First-principles data

At the optB88-vdW//rev-vdW-DF2 level, the surface reaction NH3_ads → NH2_ads + H_ads on Mo(110) with 1.1 × 10¹⁴ cm⁻² of preadsorbed C6H6 (1.75 nm² of surface per periodic cell) (remark: the same calculation in rev-vdW-DF2 missed its lab check on clean surfaces' barriers) shows a forward barrier Ea,fwd, referenced to the adsorbed reactant of 0.83 eV and a transition-state energy relative to the separately adsorbed products of 1.69 eV.

According to transition-state theory on rev-vdW-DF2//r2SCAN+rVV10, bis(ethylcyclopentadienyl)ruthenium adsorbed on a full inhibitor layer of butyltrihydroxysilane (bound by Si(nBu)(OH)3 → SiC4H11O3* + H*; 2.8 per nm²) on methylated a-SiO2 slab modeling SiOCH, bearing 2.8 Si-CH3 groups and 1.4 OH groups per nm² (cell footprint 1.45 nm²) (remark: not checked against measurements; one patch of a glass that a learned potential made; the slab may have a lower form; with estimated vibrations) has an Arrhenius Ea for molecular desorption at 250 °C of 0.65 eV, a log10 of the first-order rate constant for molecular desorption in s⁻¹ at 150 °C of 10.5, a log10 of the first-order rate constant for molecular desorption in s⁻¹ at 250 °C of 12.0 and a log10 of the first-order rate constant for molecular desorption in s⁻¹ at 350 °C of 13.0.

At the transition-state theory on HSE06-D3(BJ)//r2SCAN+rVV10 level, the reaction Mo(C6H6)2 → Mo(C6H6)* + C6H6 at a full inhibitor layer of aniline (bound by aniline + OH* → C6H6N* + H2O; 4.5 per nm²), less one molecule per cell, on amorphous Al2O3 film surface with an areal OH density of 7.2/nm² (1.11 nm² surface unit cell, gas-phase pressure of 10 Pa) (remark: not checked against measurements; a structure isn't fully relaxed; from a constrained structure, not a true saddle; one patch of a glass that a learned potential made; the constraint may raise the top; the slab has a lower form; with estimated vibrations) shows a log10 of the net turnover frequency in s⁻¹ at 150 °C, neglecting competing reactions of -50.2, a log10 of the net turnover frequency in s⁻¹ at 250 °C, neglecting competing reactions of -40.4 and a log10 of the net turnover frequency in s⁻¹ at 350 °C, neglecting competing reactions of -33.8.

According to HSE06-D3(BJ)//r2SCAN+rVV10, the ligand transfer O* + COF2 → O-COF* + F*, which hands F to a top Hf atom (originally bonded to 5 O) on amorphous HfO2 with an unpassivated surface (simulation cell with a 1.19 nm² cross-section parallel to the surface) (remark: not checked against measurements; one patch of a glass that a learned potential made) has a pre-reaction adsorption energy, negative for a bound state of -2.15 eV, a reaction energy from the separated reactants to the product of -3.17 eV and a minimum ΔE_rxn over the sites sampled (separated reactants → product) of -3.35 eV.